DFT results

r2SCAN+rVV10 run on CuCl(110), top Cu atom (originally bonded to 3 Cl) carrying 2 PMe3, 1.60 nm² cell (remark: a state may be metastable; the whole slab distorted, so it may not be the real surface) finished: Bader charge of the Cu atom = 0.40 e, total Bader charge of the ligands = 0.40 e, outward displacement of the Cu atom = 2.32 Å, length of the Cu atom's shortest bond to the surface = 2.49 Å, number of the Cu atom's remaining bonds to the surface = 2
r2SCAN+rVV10 run on CuCl2 (001), top Cu atom (originally bonded to 4 Cl) carrying 2 CF3COO (the surface has 2 Cl fewer), 1.67 nm² cell (remark: a lower magnetic state may exist) finished: Bader charge of the Cu atom = 1.09 e, total Bader charge of the ligands = -1.33 e, outward displacement of the Cu atom = 0.29 Å, length of the Cu atom's shortest bond to the surface = 2.25 Å, number of the Cu atom's remaining bonds to the surface = 3